DFT results

When neutral antisite Mg on the Au sublattice (MgAu) in MgAu2O4 (C2/c) (vs. pure elements, 28 atoms/cell) is calculated with optPBE-vdW (remark: doubtful: it includes the strain energy of another functional's geometry), the ΔEf is -3.62 eV.
We ran r²SCAN+SOC on neutral antisite Ru on the In sublattice (RuIn) (14-fold site) in YRuIn3 (Pm-3m) (vs. pure elements, 30 atoms/cell) (remark: doubtful: it includes the strain energy of another functional's geometry) and found that its ΔEf is 1.57 eV.